Ag2LaYSe4 [P2/m], on the lattice of Na2LaYSe4
functional: r²SCAN
mean nearest-neighbour distance: 2.964 angstrom
average distance from the Ag site to its 6 nearest neighbors: 3.033 angstrom

ordered K1.5Na0.5O [No. 115]
functional: PBEsol
lowest optical-branch frequency at the BZ center (negative for an imaginary mode): 40.81 cm⁻¹
average high-frequency dielectric constant: 3.260
isotropically averaged refractive index n(λ → ∞): 1.806

CsSrH2F [P4/mmm], +3% biaxial strain in the (001) plane
functional: HSE06+BSE
lowest direct exciton binding energy: 0.786 eV
excitation energy of the lowest-lying bright excitonic state: 3.057 eV
refractive index at 589 nm including excitonic effects: 1.930

Zn3Pt3Mg2 [No. 38]
functional: PET-MAD-S 1.6 (machine-learned potential)
remark: without LO-TO splitting
ω_max(Γ): 348 cm⁻¹

LaInO3 [P63/mmc], -2% uniaxial strain along [11-20]
functional: PBEsol
remark: without LO-TO splitting
ω_max(Γ): 616 cm⁻¹

AlRhCl6 [No. 5]
functional: HSE06+D3
theoretical band gap: 3.60 eV

AlB3As4 [No. 160], at 16 gigapascals
functional: GFN1-xTB (tight binding)
atomic volume: 13.5 A^3/atom

TiSc2S4 [No. 65], in the Sc2HfS4 lattice
functional: rVV10
theoretical band gap: 0.00 eV